Computed values

Task: estimate the DFT (PBEsol) result for the neutral H$_{\mathrm{i}}$ defect in rhombohedral AgCNO (R3m) (calculated in a cell of 32 atoms).
Answer: calculated max. energy gap near E$_{F}$ 1.411 eV and calculated HOMO-LUMO gap 0.216 eV

Q: What does DFT (PBEsol) give for a (010) slab of monoclinic In$_{2}$Se$_{6}$Ti$_{3}$ (C2/m) (d$_{slab}$ = 10.6 Å)?
A: The WF is 4.35 eV.